{"compound": "amorphous GeS2", "system": "reaction S-S + CH3OH → S-OCH3 + H-S of one molecule with one S-S bond, at one 2.06 Å bond picked for a low transition state, with the attacked S bonded to 1 S and 1 Ge, and the leaving S to 1 S and 1 Ge at an angle of 100° to the bond, with the molecule beside it, before it reacts", "method": "r2SCAN+rVV10", "remark": "a learned potential made the glass", "S–S distance between the attacked center and the leaving atom [angstrom]": 2.06, "separation between the S under attack and the incoming molecule's O [angstrom]": 6.63, "O(molecule)–H(transferred) distance [angstrom]": 0.97, "separation between the departing sulfur and the hydrogen being transferred [angstrom]": 6.79}